Simulation summary

We ran ωB97M-V/C-PCM//B3LYP-D4 on the aqueous-phase reaction between SiF2(SiH3)2 and NH3 forming SiF2(NH2)(SiH3) and SiH4 (1 M undissociated species in pure water, implicit solvent only) (remark: checked against only a few measurements) and found that its Gibbs energy of reaction at 25 °C is -92.3 kJ/mol.
When the K + Ru system (two neutral atoms in free space) (lowest state found, referenced to the free atoms) is calculated with scalar-relativistic CCSD(T) (remark: not checked against measurements), the interaction energy (1.3 Å apart) is 31.03 eV, the interaction energy (1.4 Å apart) is 19.92 eV, the interaction energy (1.5 Å apart) is 12.42 eV, the interaction energy (1.6 Å apart) is 7.586 eV, the interaction energy (2 Å apart) is 1.121 eV and the interaction energy (2.2 Å apart) is 0.125 eV.
We ran r²SCAN+rVV10 on a substrate-free film of 6 cation layers cut parallel to (100) from crystalline GeO2 of the α-PbO2 structure type (Pbcn) (pristine surface, indexed using lattice parameters 4.3, 5.3 and 4.8 Å) (remark: not checked against measurements) and found that its effective coordination number in cation layer 1 (counted from the surface, mean of both faces) is 4.8, its effective coordination number in cation layer 2 (counted from the surface, mean of both faces) is 5.9 and its effective coordination number in cation layer 3 (counted from the surface, mean of both faces) is 6.0.
We ran harmonic transition-state theory on RPBE//rev-vdW-DF2 on CH3CH2OH* → CH3CH2O* + H* on Co(0001) and found that its log10 of the forward rate constant in s⁻¹ (200 °C) is 5.1, its log10 of the forward rate constant in s⁻¹ (300 °C) is 6.5, its log10 of the forward rate constant in s⁻¹ (400 °C) is 7.4, its log10 of the backward rate constant in s⁻¹ (300 °C, per site at unit coverages) is 1.6 and its log10 of the reaction probability per collision from the gas (300 °C) is -10.8.